formula, space group, method, result
MgFeTeO6, P312, r2SCAN+U shifted to the HSE06 gap, calculated onset above band gap 0.12 eV; onset of direct absorption at 10 per μm 2.07 eV; direct absorption at 589 nm 10 per μm; efficiency of an ideal solar cell 0.5 μm thick by direct absorption 20.4 %
C₈H₈Br₂CoN₄, I4₁22, r2SCAN+rVV10, mean Bader basin volume (Co) 10.3 Å³; mean Bader basin volume (C) 10.3 Å³; mean Bader basin volume (N) 13.4 Å³; mean Bader basin volume (H) 5.5 Å³; mean Bader basin volume (Br) 39.1 Å³
K₂Pt(CN)₄, Pccn, DFT-HSE06, calculated band gap 3.19 eV
Fr₂Be₃S₄, Ibam, DFT-r2SCAN, "electrons per atom (filled shells, S 3p) 4.8; band centre from the valence band top (filled shells, S 3p) -1.77 eV"